Calculations on Zr3WRu2Si3 (space group Amm2) with PBE yield a volume of 16 Å³ per atom.
Calculations on C2CdMgSc6 (space group Fm-3m, cubic) (under biaxial strain of +3% in the (001) plane) with PBEsol yield a density of states within about 0.2 eV of the Fermi level of 1.154 states/eV per atom, an energy relative to the unstrained cell of 13.31 meV/atom and a mean in-plane stress, positive in tension of 4.359 GPa.